## clean Mo(110), surface Mo atom (bonded to 10 Mo, and to 2 C and N of the adsorbate; 0.1 Å below the adsorbate-free surface's top heavy atom) beside intact adsorbed benzotriazole, at a coverage of 0.89/nm²
r²SCAN ΔSCF on r²SCAN+rVV10 geometries results
remark: its lab check passed, but had no case like this
Mo 3d5/2 core-level binding energy relative to E<sub>F</sub> (calibrated against one experimental peak): 227.73 eV
ΔE<sub>B</sub>(Mo 3d5/2) relative to the substrate line: -0.17 eV
ΔBE_initial(Mo 3d5/2) vs. substrate peak: -0.06 eV
final-state contribution to the Mo 3d5/2 core-level shift relative to the substrate peak: -0.11 eV